- Σ13 coincidence site lattice boundary on the (320) plane in molybdenum: r2SCAN (CP2K, on a learned potential's structure) specific resistance 0.7005 fΩ m²
- O/Pt(1 ML)/Ag/Au(111) (ε = -2%): PET-MAD (a learned potential) O adsorption energy at 1/4 ML -2.44 eV, O adsorption energy from 1/4 to 1/2 ML -1.49 eV, O adsorption energy from 1/2 to 1 ML -0.114 eV, upright O vibration at 1/4 ML 396 cm⁻¹